First-principles data

42.6Ta$_{2}$O$_{5}$·52.9PbO·4.4Nb$_{2}$O$_{5}$ glass by r2SCAN+rVV10 (remark: a learned potential made the glass) → mass density 7.81 g/cm³
Al$_{50}$N$_{50}$ glass, sulfur substituting for nitrogen, mean over sites by HSE (remark: this method failed its lab check in oxides; a learned potential made the glass; the carrier often lies away from the defect) → E(+/-) - E$_{VBM}$ 2.91 eV, E$_{CBM}$ - E(+/-) 0.60 eV
Sb$_{21}$Se$_{79}$ glass by r2SCAN+rVV10 (remark: a learned potential made the glass) → specific heat capacity in the harmonic approximation at 100 K 0.214 J/(g K), specific heat capacity in the harmonic approximation at 150 K 0.246 J/(g K), specific heat capacity in the harmonic approximation at 200 K 0.261 J/(g K), specific heat capacity in the harmonic approximation at 250 K 0.268 J/(g K), specific heat capacity in the harmonic approximation at 300 K 0.273 J/(g K), specific heat capacity in the harmonic approximation at 400 K 0.277 J/(g K)
34.2Al$_{2}$O$_{3}$·65.8MgO glass by r2SCAN+rVV10 (remark: a learned potential made the glass; this method failed its lab check; its conductivities tend to be low) → thermal conductivity at 100 K from Allen-Feldman theory 0.606 W/mK, thermal conductivity at 150 K from Allen-Feldman theory 0.945 W/mK, thermal conductivity at 200 K from Allen-Feldman theory 1.19 W/mK, thermal conductivity at 250 K from Allen-Feldman theory 1.36 W/mK, thermal conductivity at 400 K from Allen-Feldman theory 1.64 W/mK, thermal conductivity at 500 K from Allen-Feldman theory 1.72 W/mK